First-principles data

compound & symmetry & functional & remark & result \\
\hline
orthorhombic Sm(CO$_3$)(OH) & P2$_1$2$_1$2$_1$, no. 19 & HSE06 & 4f levels left out & theoretical VBM–CBM gap 7.4 eV \\
TlGdMo$_2$O$_8$ & Pbcn, no. 60 & r2SCAN+U & - & min. optical phonon freq. 13 1/cm \\
MgHf$_2$ & I4/mmm, no. 139 & r2SCAN & - & B$_0$ 72 GPa \\
(CH$_3$NH$_3$)$_2$HgCl$_4$ & Cmce, no. 64 & an optimally tuned hybrid (PBE-based) & - & tuned short-range exact-exchange mixing parameter 41.9 %; Wannier spread Ω of the orbital used for tuning 1.46 Å² \\